Simulation summary

r2SCAN+D3(BJ) run on CaH2O2 (space group No. 164), freestanding sheet, number of layers: 1 finished: CBM depth below vacuum = 0.78 eV
PBEsol run on B2NP (space group R3m), (11-20) surface, 7.3 Å film (remark: doubtful: it includes the strain energy of another functional's geometry) finished: E_surf = 0.76 J m-2
PBE0@PBE run on HfS3 (space group P21/m), sheet, 1 layer finished: CBM depth below vacuum = 4.12 eV
rVV10 run on ordered Mg0.5Hg0.5Se (space group No. 160) (remark: doubtful: the gap is so narrow that the bands may be crossed or inverted) finished: calculated min. direct gap = 0.116 eV
r2SCAN run on rock-salt AgBr (space group Fm-3m), neutral Br vacancy, 32-atom cell finished: calculated largest gap near EF = 1.630 eV, calculated highest occupied to lowest unoccupied eigenvalue gap = 0.000 eV; vs experiment: undoped AgBr (NaCl structure, Fm-3m): band gap = 2.6 eV (298 K)
WC run on (11-20)-oriented CuPt-ordered GaP0.5As0.5 surface, 7.8 Å slab finished: E_surf = 0.74 J m-2
PBE run on (110)-oriented AgCo2Ta surface (space group No. 225), 6.4 Å slab finished: calculated electronic band gap = 0.00 eV
LDA run on (110)-oriented Si4VW surface (space group No. 12), 11.7 Å slab finished: calculated electronic band gap = 0.00 eV
LDA run on Mo2S2SeTe (space group Cm) (remark: doubtful: it includes the strain energy of another functional's geometry) finished: E_f = -0.79 eV/atom
PBEsol run on CoCr2O4 (space group I41/amd), In substituting for Co, 1 in 4 finished: substitution energy = -0.07 eV
r2SCAN run on PdTe2 (palladium ditelluride) (space group No. 205), (001) facet, 16.7 Å slab finished: E_vac − EF = 4.73 eV
LDA run on MgCdZnO3 (space group P3m1), (11-20) surface, 9.4 Å film finished: ionization energy = 5.46 eV
HSE03 run on wurtzite HgTe (space group P63mc), (10-10) surface, 12.0 Å film finished: ionization energy = 5.15 eV; vs experiment: HgTe (F-43m): ionisation energy = 5.5 eV (photoelectric threshold)
PBE run on AgCoIn4Ni5Pd (space group No. 25) finished: mean Co–neighbor distance (10 nearest neighbors) = 2.640 Å
PBE run on Bi2O2Te (bismuth oxytelluride) (space group No. 139) (remark: doubtful: it includes the strain energy of another functional's geometry) finished: E_f = -0.89 eV/atom
PBEsol run on beta-Y2Si2O7 (space group C2/m), In substituting for Si, 1 in 6 finished: net spin magnetisation per cell = 0.999 Bohr magnetons, largest atomic spin magnetic moment = 0.313 Bohr magnetons